First-principles data

Q: What does DFT (LDA) give for a neutral Cu interstitial in LaAuO3 in P21/m (30-atom cell)?
A: The total magnetic moment per cell is 0.996 μ_B and the largest local spin magnetic moment μ_spin is 0.377 μ_B.

Task: estimate the DFT (LDA) result for a neutral Cu interstitial in uraninite (UO₂) (24-atom cell).
Answer: total magnetic moment per cell 14.94 μ_B and largest local spin magnetic moment μ_spin 1.713 μ_B